At the r²SCAN+rVV10 with HSE06 band edges level, tetragonal MgSiAs$_{2}$(101) deposited on cubic BaSnO$_{3}$(100), lattice match 3 shows a VBO (film − the substrate) of 2.51 eV and a CBO (film − the substrate) of 1.68 eV.
According to r²SCAN+rVV10, Pm-3m Ti3AlN(110) on Pa-3 MgTe2(110) has a minimum distance across the interface d$_{min}$ of 2.68 Å and a potential step due to the interface dipole of -1.05 eV.
According to r²SCAN+rVV10 with HSE06 band edges, ε-Cu$_{15}$Si$_{4}$(110)/trigonal ZrS$_{2}$(0001) (remark: this method failed a lab check: a barrier's change between two metals on one substrate) has an electron barrier height of 0.231 eV and a hole barrier height of 1.44 eV.
According to r²SCAN+rVV10, Fd-3m C(100) on Pnma GdAlO3(100) has an interface separation energy of 2.32 J m⁻², a minimum distance across the interface d$_{min}$ of 1.44 Å and a potential step due to the interface dipole of 2.50 eV.
At the r²SCAN+rVV10 level, hexagonal GaN(11$\bar{2}$0)/rhombohedral Ga$_{2}$O$_{3}$(01$\bar{1}$2) shows an interface separation energy of 3.05 J m⁻², a minimum distance across the interface d$_{min}$ of 1.91 Å and a potential step due to the interface dipole of -0.0561 eV.
According to r²SCAN+rVV10, tetragonal FePt(001)/orthorhombic Bi$_{2}$SiO$_{5}$(100) has a minimum distance across the interface d$_{min}$ of 1.86 Å and a potential step due to the interface dipole of -1.19 eV.
At the r²SCAN+rVV10 with HSE06 band edges level, an In(001) contact to single-layer MoSSe (Se side down) (remark: this method failed a lab check: a barrier's change between two contacts, against spectra) shows an electron barrier height of 0.664 eV and a hole barrier height of 1.28 eV.
According to r²SCAN+rVV10, a film of RuAl(110) on C-terminated W$_{2}$C(110) (ζ-Fe2N type) has a work of interfacial separation per unit area of 3.80 J m⁻², a work of adhesion (lesser of the work of separation and twice the metal surface energy) of 3.80 J m⁻², a θ$_{c}$ of 66.1 degrees and an interfacial separation of 1.79 Å.